{"formula": "B2 CoTi", "xc": "PBE", "remark": "without LO-TO splitting", "maximum zone-center phonon frequency (no LO-TO splitting) [cm-1]": 230}
{"formula": "ordered Sn0.5Ge0.5Se", "sg": "P21/m", "xc": "PBE+SOC", "hole effective mass m_h* harmonically averaged over directions [m0]": 0.246}
{"formula": "zircon-type CaCrO4", "case": "-1.5% biaxial strain in the (001) plane", "xc": "PBE", "total (electronic + ionic) dielectric constant": 9.0}
{"formula": "MoTe2", "case": "ultrathin sheet, +1.6% uniaxial strain in its plane, at right angles to a shortest lattice vector, other dimensions held", "xc": "r²SCAN", "E_vac − E_CBM [eV]": 4.05}